When Al₂Ga₂ZnMgO₈ (space group Imm2, No. 44) is calculated with BLYP (remark: doubtful: it includes the strain energy of another functional's geometry), the excess enthalpy over a mechanical mixture of Imma MgGaAlO₄ and Imma ZnGaAlO₄ is -1.663 meV atom⁻¹.